Formula & Space group & Case & Method & Remark & Result \\
\hline
reaction CH3CHC(O)CCHC* + O* → CH2CHC(O)CCHC* + OH* on the Mo(110) surface & - & - & optB88-vdW//rev-vdW-DF2 & not checked against measurements & Δ$_r$E for separately adsorbed species 0.68 eV \\
alpha-aluminum(III) oxide & R-3c & Y dopant on an Al site (Y$_{Al}$), neutral, 1e20 defects/cm³ & r²SCAN + T-matrix and Boltzmann transport & this method missed its lab check & mean phonon-defect scattering rate τ⁻¹ at 2 THz from the force-constant perturbation V$_K$ alone 0.59 ns⁻¹; mean phonon-defect scattering rate τ⁻¹ at 3 THz from the force-constant perturbation V$_K$ alone 3.6 ns⁻¹; mean phonon-defect scattering rate τ⁻¹ at 4 THz from the force-constant perturbation V$_K$ alone 16 ns⁻¹; mean phonon-defect scattering rate τ⁻¹ at 6 THz from the force-constant perturbation V$_K$ alone 150 ns⁻¹; mean phonon-defect scattering rate τ⁻¹ at 8 THz from the force-constant perturbation V$_K$ alone 130 ns⁻¹; mean phonon-defect scattering rate τ⁻¹ at 12 THz from the force-constant perturbation V$_K$ alone 150 ns⁻¹ \\
Si(111) with a full layer of Br, one on each top Si atom & - & etch step (*Si)3SiBr + Br(g) → (*Si)2SiBr2 + *Si• (Br• breaking the Si-Si back bond), 1.15 nm² cell & HSE06-D3(BJ)//r²SCAN+rVV10 & this method missed its lab check on barriers; a higher saddle may lie on the way; a ligand bridges two atoms, which the equation doesn't show; a lower path may exist; its electronic state is in doubt; other bonds change too; semilocal DFT tends to lower or remove radicals' barriers; the product isn't quite the equation's; the saddle covers only part of the step & E$_b$,rev 0.18 eV \\
CH$_2$C(O)CHC(CH)O on the (111) surface of rhodium precovered with 4.0 nitrogen atoms per nm² & - & 1.01 nm² cell & rev-vdW-DF2 & - & net adsorbate charge (Bader partitioning of the electron density) -0.58 e; work function change upon adsorption, ΔΦ 0.28 eV; wavenumber of the stiffest harmonic adsorbate mode 3092 cm-1 \\
Cu2O(100) with 5.6 bridging OH per nm² (a model of copper's native oxide) & - & reaction O-H* + Si(nPr)(OMe)3 → O-Si(nPr)(OMe)2* + MeOH (Si(nPr)(OMe)3 = trimethoxy(propyl)silane), 1.43 nm² cell, gas at 10 Pa & transition-state theory on r²SCAN+rVV10 & this method missed its lab check on sticking probabilities & lg(r$_{net}$ / s⁻¹) per site, competing pathways excluded, T = 150 °C -3.7; lg(r$_{net}$ / s⁻¹) per site, competing pathways excluded, T = 250 °C -3.9; lg(r$_{net}$ / s⁻¹) per site, competing pathways excluded, T = 350 °C -4.0; lg(r$_{net}$ / s⁻¹) per site, competing pathways excluded, T = 450 °C -4.1 \\
the (32-52) twin boundary in hcp Hf & - & - & PBEsol & the same calculation in r2SCAN missed its lab check; a lower structure may exist; may depend on the cell's size; the boundary is a wide layer & excess energy of the grain boundary per unit area 0.844 J m-2 \\
the gas-phase abstraction Al(CH3CH(CH3)O)(CH3)2 + OH → Al(CH3CH(CH3)O)(CH2)(CH3) + H2O & - & - & CCSD(T)//ωB97X-D3(BJ) & - & ΔH of reaction at 298 K -82.8 kJ mol⁻¹ \\
hafnium zirconate (HfZrO$_4$) & Cmmm & B dopant on an O site (B$_{O}$), on the 4j site with 2 Hf + 1 Zr neighbours at a mean 2.10 Å, with the pure elements as reservoirs & rev-vdW-DF2 with HSE06 band edges & an unsure finite-size correction; not checked against measurements & formation energy with the Fermi level at midgap 4.71 eV; defect charge state q (E$_F$ at midgap) 5 e \\
formation of the H⁺ fragment ion from gaseous GeH$_3$I⁺ by neutral loss of GeH$_2$I & - & - & ωB97M-V//ωB97X-D3(BJ) & not checked against measurements & E$_{diss}$ at 0 K 7.63 eV \\
(CH$_3$)$_3$CNH$_2$ on the (0001) surface of cobalt & - & - & RPBE//rev-vdW-DF2 & the same calculation in rev-vdW-DF2 missed its lab check & adsorption energy ΔE$_{ads}$ (exothermic negative) -0.12 eV; reaction energy to form it from the gases CH$_4$, NH$_3$ and H$_2$ 3.21 eV \\
gaseous BH2(NCO) & - & - & PBE0-D3(BJ) & - & total dipole moment 1.03 D; highest occupied molecular orbital eigenvalue, ε$_{HOMO}$ -8.40 eV; calculated E$_{gap}$ (HOMO-LUMO) 6.45 eV; zero-point energy (ZPE) 89.3 kJ mol⁻¹; standard-state entropy at 298 K 281 J/(mol K); harmonic IR peak position of the most intense band 2420 cm-1 \\
a-Si$_3$N$_4$ surface bearing 4.3 NH$_2$ groups and 4.3 NH groups per nm² & - & reaction N-H* + SiH2(NEt2)2 → N-SiH(NEt2)2* + H2 (SiH2(NEt2)2 = bis(diethylamino)silane), 2.33 nm² cell & ωB97M-V//r²SCAN+rVV10 & not checked against measurements; its edge-sharing tetrahedra may be unusually reactive; one patch of a glass that a learned potential made; the slab has a lower form & reaction energy before product desorption, relative to the separated reactants -1.07 eV; ΔE$_{rxn}$ (separated reactants → separated products) -0.95 eV; reaction energy between isolated reactants and isolated products, surface annealed -1.50 eV; energy of desorption of the volatile product 0.12 eV \\